Computed values

Ba2Sn3O8 (C2/m), nitrogen atom occupying an oxygen lattice site (N_{O}), 4i position, fractional coordinates 0.09, 0, 0.4
functional: r2SCAN with HSE06 band edges
PL FWHM (300 K, hole capture, initial charge -1): 0.56 eV